Computed values

Q: What does r2SCAN on HSE06 geometries give for Mn<sub>Si</sub> in beta-Si<sub>3</sub>N<sub>4</sub> (charge 0, spin 3/2, about Cs symmetry, nucleus: N with 2 Si at 1.69 to 1.72 Å and 1 Mn at 1.85 Å, 1.85 Å from the atom with the most spin, mean of 2 alike)?
A: The ¹⁴N NQCC is -1.09 MHz and the local spin population from Voronoi analysis is 0.082 electrons.

Task: estimate the r2SCAN on HSE06 geometries result for N<sub>O</sub> in sinoite (Si<sub>2</sub>N<sub>2</sub>O) (charge +1, spin 1, about Cs symmetry, nucleus: N with 3 Si at 1.70 to 1.74 Å, 2.71 Å from the atom with the most spin, mean of 2 alike) (remark: HSE06, which gave the structure, may spread the hole too far).
Answer: ¹⁴N NQCC -1.61 MHz and local spin population from Voronoi analysis 0.087 electrons